First-principles data

r2SCAN+rVV10 predicts that ordered CrGaSe1.5S1.5 (space group Cm, No. 8) has a formation energy of -0.87 eV atom⁻¹.
HSE predicts that Ti substituting for Zr in ScZrPd6 (space group P4/mmm) (1 in 4) (remark: doubtful) has a DOS within ~0.4 eV of E_F of 0.144 states/eV per atom.
GGA-PBEsol predicts that the (100) surface of Cs2NiH4 (space group I4/mmm) (12.2 Å film) has a surface formation energy of 0.19 J/m².
GGA-PBEsol gives Zr3Fe4In (space group C2/m) a DOS within ~0.4 eV of E_F of 1.025 states/eV per atom.